Calculated properties

Li$_8$TeO$_3$ (Pm$\bar{3}$m, #221) was studied in DFT-PBEsol (remark: doubtful: the cell and its end members may not have kept one structure), where its mixing energy relative to Li$_2$O and Li$_2$Te in the Fm$\bar{3}$m structure equals 298.8 meV per atom.